Simulation summary

Calculations on a neutral Ga vacancy in Nb3GaC (space group Cmcm) (30-atom cell) with DFT (r2SCAN) yield an electronic DOS in a window of about ±0.4 eV centered on the Fermi energy of 0.511 states/eV per atom.
Calculations on a neutral C vacancy (V_{C}) (next to 6 Ta) in Zr2Ta2MoC5 (space group C2/m) (30-atom host supercell) with DFT (r2SCAN) yield an electronic DOS in a window of about ±0.4 eV centered on the Fermi energy of 0.286 states/eV per atom.
Calculations on neutral interstitial H (H_{i}) in Hf3Ti2Se9Te (space group P3m1) (45-atom host supercell) with optB88-vdW yield an electronic DOS in a window of about ±0.4 eV centered on the Fermi energy of 0.299 states/eV per atom.
Calculations on Sc5Si2Bi (space group Fmmm) with r2SCAN+D3(BJ) yield an electronic DOS in a window of about ±0.4 eV centered on the Fermi energy of 1.069 states/eV per atom.